First-principles data

Formula & Symmetry & Case & Theory & Result \\
\hline
Sn4GeSi3 & R3m & Sb substituting for Si (next to 3 Ge and 1 Si), under +1% of biaxial strain in the (0001) plane, 1 in 12 & DFT-PBEsol & lattice parameter a 4.266 angstrom; unit-cell parameter c 42.16 angstrom; avg. dopant–NN distance (4 neighbors) 2.712 angstrom; ΔV_atom/V_atom 0.272 % \\
YCoGa5 & P4/mmm & Sr replacing Y (Sr_Y), 1 in 4 & DFT-PBE & lattice parameter a 4.253 angstrom; unit-cell parameter c 6.888 angstrom; avg. dopant–NN distance (12 neighbors) 3.052 angstrom; ΔV_atom/V_atom 2.074 % \\